First-principles data

1. amorphous In-Zn-O with In:Zn = 1:2, Zn atom (bonded to 4 O; 2.52 Å from the defect) at interstitial H (charge +1; as a hydroxyl; nearest metals Zn at 2.5 Å, In at 2.6 Å, Zn at 2.6 Å, Zn at 2.6 Å and In at 3.0 Å): r2SCAN meta-GGA (remark: such values missed their lab check; a learned potential made the glass; includes a lasting rearrangement of the glass) quadrupole coupling C_Q of ⁶⁷Zn 26.4 MHz, field-gradient asymmetry η 0.12
2. CO(ads) on β-Si$_{3}$N$_{4}$(10$\bar{1}$0), surface termination 4.5 NH$_{2}$/nm² + 4.5 NH/nm², molecular adsorption, coverage 0.76 nm⁻²: r2SCAN+rVV10 net Bader charge on the adsorbate -0.02 e, vacuum level shift on adsorption 0.02 eV
3. 1T-HfS2 [P-3m1], interstitial Ni: r2SCAN+rVV10 Bader charge of the Ni atom (defect charge +2) 0.94 e, Bader charge of the Ni atom (defect charge 0) 0.34 e
4. adsorbed CH$_{3}$ on the Si-terminated (111) surface of C54-phase TiSi$_{2}$ at a preadsorbed Si coverage of 8.8 atoms nm⁻², supercell area of 1.36 nm²: rev-vdW-DF2 (remark: this method missed its lab check on clean surfaces) adsorption energy (negative if bound) -2.55 eV, change in adsorption energy from the clean surface (positive if weaker) -0.38 eV
5. Ge(110) with a monolayer of H (one on each outermost Ge atom), etch step (*Ge)(*GeH)2GeH + HBr(g) → (*GeH)2GeHBr + *GeH (HBr breaking the Ge-Ge back bond), cell area 1.36 nm²: r2SCAN+rVV10 Ge-Br distance at the transition state (a bond that the reaction forms) 3.07 Å, Ge-H distance at the transition state (a bond that the reaction forms) 1.97 Å, Br-H distance at the transition state (a bond that the reaction breaks) 1.89 Å, Ge-Ge distance at the transition state (a bond that the reaction breaks) 3.05 Å, lower bound on the transition state's imaginary frequency 732 cm-1
6. 4H-carborundum [#186], Sc-Cl pair ($\mathrm{Sc_{Si}}$–$\mathrm{Cl_{C}}$), 4H polytype, charge +1, spin 1/2, on the quasi-cubic site of C and the quasi-cubic site of Si, about Cs symmetry, nucleus: Si with 3 C at 1.83 to 1.84 Å, 1 Cl at 2.53 Å and 2 Si at 2.60 to 2.61 Å, with the most spin: HSE06 hybrid DFT (remark: the isotropic part lacks core polarization) isotropic ²⁹Si hyperfine coupling a -133 MHz, axial ²⁹Si hyperfine coupling b (A∥ = a + 2b) -52.6 MHz
7. ferroelectric orthorhombic hafnium(IV) oxide, Ta-N pair ($\mathrm{Ta_{Hf}}$–$\mathrm{N_{O}}$), charge +1, spin 1/2, on the O site with 3 Hf at a mean 2.10 Å, about C1 symmetry, nucleus: Ta with 1 N at 2.00 Å and 6 O at 2.02 to 2.15 Å, part of the defect, 2.0 Å from the atom with the most spin: DD-PBE0 on HSE06 geometries (remark: the electron may be partly the host's own) net spin on the atom (in its Voronoi cell) -0.010 electrons
8. non-crystalline SiC hydrogenated to 42 at.% H (cell formula Si$_{40}$C$_{44}$H$_{60}$), reaction Si-Si + CH3OH → Si-OCH3 + H-Si of one molecule with one Si-Si bond, at one 2.38 Å bond picked as typical, with the attacked Si bonded to 3 C and 1 Si, and the leaving Si to 3 C and 1 Si at angles of 97°, 109° and 115° to the bond, before the molecule comes: r2SCAN+rVV10 (remark: the glass is a bond-switching model) Bader charge of the attacked Si 2.13 e, Bader charge of the leaving Si 2.03 e
9. cubic yttrium sesquioxide [#206], Zn-for-Y substitution ($\mathrm{Zn_{Y}}$), charge +2, spin 3/2, on the Y site with 6 O at a mean 2.28 Å, about C3 symmetry, nucleus: O with 4 Y at 2.26 to 2.31 Å, 2.82 Å from the atom with the most spin, mean of 3 alike: r2SCAN on HSE06 geometries (remark: a lower, rearranged state exists; the ground state is unsure; in a test radical the isotropic part was over 25% off the all-electron value) isotropic ¹⁷O hyperfine coupling a -1.85 MHz, axial ¹⁷O hyperfine coupling b (A∥ = a + 2b) -2.41 MHz
10. Si diffusion along the Σ13 (431)[-111] symmetric tilt grain boundary in bcc Mo: r2SCAN meta-GGA (remark: this method missed its lab check) segregation energy from its most stable site in bulk Mo (negative if bound) -0.76 eV
11. ordered Hf$_{0.5}$Zr$_{0.5}$O$_{2}$ [#65], Cr-for-Zr substitution ($\mathrm{Cr_{Zr}}$): DD-RSH-CAM distance from the Cr atom to its nearest neighbour, O (charge +2) 1.96 Å, displacement of the Cr atom from the lattice site (charge +2) 0.11 Å, distance from the Cr atom to its nearest neighbour, O (charge -1) 2.04 Å, displacement of the Cr atom from the lattice site (charge -1) 0.01 Å, distance from the Cr atom to its nearest neighbour, O (charge -2) 2.15 Å, displacement of the Cr atom from the lattice site (charge -2) 0.00 Å
12. hydroxylated wurtzite ZnO(0001), with 5.6 bridging OH per nm², O atom (in C2H7O3Sn; bonded to C and Sn) of the adsorbed product of the step O-Sn(OMe)3* + H2O → O-Sn(OH)(OMe)2* + MeOH (earlier: Sn(OMe)4 monomer binds at O-H and loses OMe as MeOH), coverage 0.92 per nm²: r2SCAN ΔSCF on r2SCAN+rVV10 geometries (remark: its lab check passed, but had no case like this; the slab has an unscreened polarization field; the product may have lower forms) final-state (screening) part of the O 1s shift (relative to the substrate's own line) 1.04 eV
13. amorphous Ga-Zn-O with Ga:Zn = 5:1, Ga atom (neighbours O at 1.80, 1.81, 1.84 and 1.89 Å; nearest metal Ga at 3.13 Å; 2.36 Å from the defect) at interstitial H (charge +1; as a hydroxyl; nearest metals Ga at 2.4 Å, Zn at 2.5 Å, Zn at 2.5 Å, Ga at 2.6 Å and Ga at 2.8 Å): HSE06 on r2SCAN geometries (remark: such values missed their lab check; a learned potential made the glass) quadrupole coupling C_Q of ⁷¹Ga 17.8 MHz, field-gradient asymmetry η 0.46
14. amorphous In-Ga-Zn oxide (In:Ga:Zn = 5:1:6), O atom (neighbours In at 2.09 Å (which has 5 O), Zn at 2.15 Å (4 O), Zn at 2.16 Å (5 O), In at 2.26 Å (6 O)), defect-free, quenched sample 5, 1 eV broadening, energy scale calibrated to ZnO's measured peak: r2SCAN with a full core hole (remark: not checked against measurements; a learned potential made the glass) peak cross-section of the O K-edge absorption (1st of 4 peaks) 1.02 Mb, peak cross-section of the O K-edge absorption (2nd of 4 peaks) 0.70 Mb, peak cross-section of the O K-edge absorption (3rd of 4 peaks) 0.66 Mb, peak cross-section of the O K-edge absorption (4th of 4 peaks) 0.42 Mb
15. elementary step *N$_{2}$H$_{4}$ → *NH$_{2}$NH + *H on Rh(111) in the presence of 1.9 adsorbed MeCp per nm², supercell area of 1.57 nm²: RPBE//rev-vdW-DF2 activation barrier from the adsorbed reactant 1.02 eV, reverse activation barrier from the separately adsorbed products 1.05 eV
16. the gas-phase reaction MoH2Cp2 + SiCl(OSiH3)3 → MoHCp2Cl + SiH(OSiH3)3, second reactant: a molecular model of a chloride; surface modeled: silica: ωB97X-D3(BJ) reaction entropy at 298 K and 1 bar -7.7 J/(mol K), zero-point contribution to the reaction enthalpy 4.6 kJ/mol